InP in F$\bar{4}$3m, ordered alloy with Mn substituting for 1 of 8 In atoms, In$_{7}$MnP$_{8}$ (F$\bar{4}$3m), uncharged cell / r²SCAN (remark: good to about 1 Å³) / volume change per Mn atom (from the pure host) -10.2 Å³